Task: estimate the HSEsol result for the La-Pt-Al compound La2PtAl3 in R-3m (at a pressure of 1 GPa).
Answer: calculated energy band gap 0.0 eV

Task: estimate the hybrid DFT (HSE06) result for Rb2Na4Ag2S3O in Pm (remark: doubtful: the cell and its end members may not have kept one structure).
Answer: RbNa2AgO2–RbNa2AgS2 mixing energy (Pnnm endmembers as reference) 17.21 meV per atom

Task: estimate the PET-OMAD-S (machine-learned potential) result for Ga2AlP2Bi in I-4m2.
Answer: bulk modulus B 63 GPa

Q: What does PET-OMAD-S (machine-learned potential) give for the Ni-In compound NiIn2 in Fm-3m?
A: The G_VRH is 38.62 GPa, the Young's modulus E in the Hill approximation is 100.8 GPa, the single-crystal elastic constant C11 is 145.8 GPa, the single-crystal elastic constant C12 is 56.75 GPa, the single-crystal elastic constant C44 is 35.11 GPa and the max. Γ phonon freq. (computed cell) is 201.3 1/cm.

Q: What does DFT (r2SCAN) give for Ti4TaAg3 in P4/mmm?
A: The heat of formation is 0.1 eV per atom.

Task: estimate the DFT (r2SCAN) result for YHfSb (yttrium hafnium antimonide) in P4/nmm.
Answer: heat of formation -0.9 eV per atom

Q: What does DFT (r2SCAN) give for Lu4N2S2Se in C2/m?
A: The average electronic part of the relative permittivity is 6.242 and the mean long-wavelength refractive index is 2.498.

Q: What does DFT (LDA) give for YInAl2N4 (yttrium indium aluminum nitride) in I-4?
A: The volume per atom is 13 Å³ per atom.

Q: What does PET-OMat-S (machine-learned potential) give for Zr2GeN in P63/mmc?
A: The single-crystal elastic constant C44 is 102.5 GPa, the Poisson's ratio from the Hill-averaged bulk and shear moduli is 0.302, the longitudinal wave velocity of the polycrystalline aggregate is 5.912 km/s, the S-wave velocity of the polycrystalline material is 3.151 km/s and the θ_D from the mean sound velocity is 416.1 K.

Task: estimate the DFT (r2SCAN) result for CaFe2As2 (calcium iron arsenide) in P-3m1 (remark: not the ground state).
Answer: electronic density of states near the Fermi level (within about 0.2 eV) 0.536 states/eV per atom, spin polarization near the Fermi level -6.88 % and maximum local spin moment 3.010 μB
As measured, CaFe2As2 (orthorhombic) has an ordered moment of 0.8 μB (for Fe, antiferromagnetic low-temperature phase).

Q: What does rigid-ion Morse (force field) give for BaCu2O2 (barium copper oxide) in I41/amd ([100], [001] shear strain component = +1.5%) (remark: doubtful: it relaxed to a cell whose proportions differ from the given one's by over 8%)?
A: The energy relative to the unstrained structure is 0.170 meV per atom and the shear stress is 0.224 GPa.

Task: estimate the DFT (LDA) result for NbW3 in Immm (at 2 GPa).
Answer: electronic density of states near the Fermi level (within about 0.2 eV) 0.400 states/eV per atom and ⟨v_F⟩ 7.785 10⁵ m/s

Q: What does mBEEF give for ordered Zr0.5Ti0.5Te2 in C2/m (-1.2% [100] uniaxial strain)?
A: The electronic density of states near the Fermi level (within about 0.2 eV) is 0.325 states/eV per atom.

Task: estimate the DFT-PBEsol result for double perovskite K2LiScF6 (remark: without LO-TO splitting).
Answer: ω_max(Γ) 521 1/cm

Q: What does DFT (r2SCAN) give for Ca3MgPBiI2 in Pm?
A: The min. optical phonon freq. at Γ (imag. as negative) is 46.57 1/cm.

Task: estimate the optPBE-vdW result for the Ca-Rh-Sn compound CaRh2Sn2 in Fmmm.
Answer: electronic density of states near the Fermi level (within about 0.4 eV) 0.477 states/eV per atom

Q: What does mBEEF give for Y2ScInO (yttrium scandium indium oxide) in P4/mmm?
A: The volume per atom is 21 Å³ per atom.

Task: estimate the SCAN+rVV10 result for RbTe in Pbam.
Answer: volume per atom 39 Å³ per atom

Task: estimate the HISS result for ordered In0.75Ga0.25Te in Cmcm.
Answer: calculated direct gap E_g,dir 0.561 eV and directionally averaged hole effective mass (harmonic mean) 0.344 m_0

Q: What does PET-OMat-S (machine-learned potential) give for the Y-Pd-Zn compound Y3Pd2Zn in P4/mmm?
A: The volume per atom is 22 Å³ per atom.

Q: What does hybrid DFT (HSE06) give for ZrV3N4 in I4/mmm?
A: The calculated energy band gap is 0.0 eV.

Q: What does DFT-PBEsol give for CsIS2O in Cm (remark: doubtful)?
A: The average electronic part of the relative permittivity is 6.845 and the mean long-wavelength refractive index is 2.616.

Q: What does revTPSS give for Mo2BP in P63/mmc?
A: The volume per atom is 13 Å³ per atom.

Task: estimate the WC result for TaNbIn in I4mm (remark: doubtful: it includes the strain energy of another functional's geometry).
Answer: heat of formation 0.1 eV per atom

Q: What does DFT-PBEsol give for HgZnSeTe in Cc?
A: The volume per atom is 28 Å³ per atom.

Task: estimate the DFT-PBEsol result for GaAlAsSb in P3m1 (biaxial ε_∥ = -1.2%, (0001) plane).
Answer: volume per atom 25 Å³ per atom

Task: estimate the vdW-DF result for Ca4Si2Se7S in Pm (biaxial ε_∥ = +0.8%, (100) plane).
Answer: energy relative to the unstrained structure 0.628 meV per atom and half-trace of the in-plane stress tensor (compression negative) 0.454 GPa

Q: What does r2SCAN+SOC give for the Ta-Mo compound TaMo4 in I4/m?
A: The electronic density of states near the Fermi level (within about 0.2 eV) is 0.446 states/eV per atom.

Task: estimate the PET-MAD-S 1.6+D3(BJ) (machine-learned potential) result for HfNAt in Pmmn.
Answer: volume per atom 25 Å³ per atom

Q: What does DFT (r2SCAN) give for InAl6P6As in R3m?
A: The min. optical phonon freq. at Γ (imag. as negative) is 43.98 1/cm.

Task: estimate the r2SCAN+SOC result for Ru2Ir in P-6m2.
Answer: calculated energy band gap 0.0 eV

Q: What does DFT (r2SCAN) give for Na2TaBiO6 (sodium tantalum bismuth oxide) in R3 (remark: without LO-TO splitting)?
A: The ω_max(Γ) is 827 1/cm.